| Crystal | Symmetry | Case | Theory | Remark | Result |
|---|---|---|---|---|---|
| 4H-SiC | P63mc | interstitial H, 4H polytype, charge -1, atom: C with 4 Si at 1.86 to 1.90 Å, 2.2 Å from the defect | r2SCAN ΔSCF | such values missed their lab check | ΔEB(C 1s) relative to the same site in the perfect lattice -0.61 eV; C 1s core-level shift with respect to the site-averaged pristine bulk value -0.58 eV; C 1s initial-state CLS vs. the equivalent site in defect-free bulk -0.58 eV; final-state term of the C 1s CLS (referenced to the equivalent site in the defect-free bulk) -0.03 eV |
| Mo(110) surface with a 1/2 ML (2×1) oxygen overlayer in threefold sites | - | C atom (bonded to 3 H and N; one of 6 alike) of intact adsorbed ZrCp(NMe2)3, coverage 0.89 per nm² | PBEsol ΔSCF on r2SCAN+rVV10 geometries | not checked against measurements; at best metastable, as a reacted form is lower | C 1s core-level shift (CLS) referenced to C bonded to 3 H and N in a free ZrCp(NMe2)3 molecule, with the adsorbate-free substrate's work function added -0.31 eV |
| clean NiSi(010) (Pnma setting, b the shortest axis) | - | C atom (in C10H10Ru; bonded to H and 2 C, and to Si of the surface) of reacted RuCp2 (rearranged), coverage 0.89 per nm² | RPBE ΔSCF on r2SCAN+rVV10 geometries | not checked against measurements; the thin slab distorts; the surface is metastable, as it has a lower form; other products may be lower | C 1s XPS chemical shift vs. C bonded to H, 2 C and Ru in RuCp2 vapor with the work function of the adsorbate-free surface added -1.01 eV |
| SiO2 on 4H-SiC(1-100) | - | C atom (bonded to 4 Si at 1.88 to 1.89 Å; 0.3 Å into the 4H-SiC from the interface) in a stack | PBEsol ΔSCF on HSE06 geometries | atoms' shifts narrowly missed their lab check; one small model of the interface | C 1s core-level shift with respect to the mean binding energy in the 4H-SiC interior 0.25 eV; C 1s BE shift excluding final-state screening, referenced to the mean line in the interior of the 4H-SiC 0.00 eV; C 1s binding-energy shift due to final-state effects (reference: average line inside the 4H-SiC) 0.25 eV |
| silanol-terminated SiO₂ (α-cristobalite, (101) face) with 4.9 single ≡Si–OH sites per nm² | - | C atom (bonded to 3 H and Al; C-Al 1.99 Å; one of 2 alike) of intact adsorbed AlMe3, coverage 0.61 per nm² | r2SCAN ΔSCF on r2SCAN+rVV10 geometries | not checked against measurements | C 1s photoelectron binding-energy shift ΔEb, taking C bonded to 3 H and Al in gaseous (CH3)3Al as zero -0.91 eV; initial-state contribution to the C 1s core-level shift relative to C bonded to 3 H and Al in gas-phase AlMe3 -0.13 eV; final-state (screening) part of the C 1s shift (relative to C bonded to 3 H and Al in gaseous AlMe3) -0.78 eV |
| clean C54 TiSi₂(001) surface | - | C atom (bonded to 3 H and C; 2.5 Å above the adsorbate-free surface's top heavy atom) of intact adsorbed acetone, coverage 0.64 per nm² | RPBE ΔSCF on r2SCAN+rVV10 geometries | not checked against measurements; the thin slab distorts; the surface is metastable, as it has a lower form | core-level C 1s binding-energy shift (relative to C bonded to 3 H and C in gaseous acetone, after adding the adsorbate-free surface's work function) -2.15 eV |
| bare monoclinic HfO2(001) | - | C atom (in C2H3O; bonded to 3 H and C) of reacted acetic acid (split into C2H3O (on Hf and O) and OH (on Hf)), coverage 0.95 per nm² | HSE06 ΔSCF on r2SCAN+rVV10 geometries | not checked against measurements; the surface is metastable, as it has a lower form; other products may be lower | C 1s XPS chemical shift referenced to the C atom bonded to C and 3 H in the free AcOH molecule -0.43 eV |
| bare (111)-oriented iridium surface | - | C atom (bonded to 3 C, and to Ir of the surface) of intact adsorbed (1,3-cyclohexadiene)(methylcyclopentadienyl)iridium, coverage 0.98 per nm² | r2SCAN ΔSCF on r2SCAN+rVV10 geometries | not checked against measurements; partly dissociated, with a bond stretched by over 18% | core-level C 1s binding-energy shift (relative to C bonded to 3 C and Ir in gaseous Ir(MeCp)(chd), after adding the adsorbate-free surface's work function) -0.32 eV; initial-state part of the C 1s shift (relative to C bonded to 3 C and Ir in gaseous Ir(MeCp)(chd), after adding the adsorbate-free surface's work function) 2.34 eV; final-state (screening) part of the C 1s shift (relative to C bonded to 3 C and Ir in gaseous Ir(MeCp)(chd), after adding the adsorbate-free surface's work function) -2.66 eV |
| amorphous Al₂O₃ with 7.2 OH groups/nm² | - | C atom (bonded to 2 H, O and C) of intact adsorbed SiMe3(OEt), coverage 0.90 per nm² | r2SCAN ΔSCF on r2SCAN+rVV10 geometries | not checked against measurements; one small patch, and a learned potential made the glass; the surface is metastable, as it has a lower form | core-level C 1s binding-energy shift (relative to C bonded to 2 H, O and C in gaseous SiMe3(OEt)) 0.30 eV; initial-state part of the C 1s shift (relative to C bonded to 2 H, O and C in gaseous SiMe3(OEt)) 1.26 eV; final-state (screening) part of the C 1s shift (relative to C bonded to 2 H, O and C in gaseous SiMe3(OEt)) -0.96 eV |
| silicon (100) surface in the 2×1 reconstruction with one hydrogen atom bonded to each dimer atom | - | C atom (in CH3; bonded to 3 H, and to Si of the surface) of reacted ZnMe2 (split into CH3Zn (on Si) and CH3 (on Si)), coverage 0.85 per nm² | PBEsol ΔSCF on r2SCAN+rVV10 geometries | not checked against measurements; other products may be lower | core-level C 1s binding-energy shift (relative to C bonded to 3 H and Zn in gaseous ZnMe2) -0.71 eV |
| bare (111)-oriented rhodium surface | - | C atom (in C4H9S; bonded to 3 H and C) of reacted BuSH (split into C4H9S (on Rh) and H (on Rh)), coverage 1.01 per nm² | RPBE ΔSCF on r2SCAN+rVV10 geometries | not checked against measurements; other products may be lower | core-level C 1s binding-energy shift (relative to C bonded to 3 H and C in gaseous BuSH, after adding the adsorbate-free surface's work function) -1.14 eV |
| pristine RuAl (110) facet | - | C atom (bonded to H and 2 C; one of 2 alike) of intact adsorbed Pt(MeCp)Me3, coverage 1.00 per nm² | r2SCAN ΔSCF on r2SCAN+rVV10 geometries | not checked against measurements; partly dissociated, with a bond stretched by over 18%; at best metastable, as a reacted form is lower | core-level C 1s binding-energy shift (relative to C bonded to H, 2 C and Pt in gaseous Pt(MeCp)Me3, 1.42, 1.43 and 2.33 Å from its heavy neighbours, after adding the adsorbate-free surface's work function) -1.71 eV; initial-state part of the C 1s shift (relative to C bonded to H, 2 C and Pt in gaseous Pt(MeCp)Me3, 1.42, 1.43 and 2.33 Å from its heavy neighbours, after adding the adsorbate-free surface's work function) 0.56 eV; final-state (screening) part of the C 1s shift (relative to C bonded to H, 2 C and Pt in gaseous Pt(MeCp)Me3, 1.42, 1.43 and 2.33 Å from its heavy neighbours, after adding the adsorbate-free surface's work function) -2.27 eV |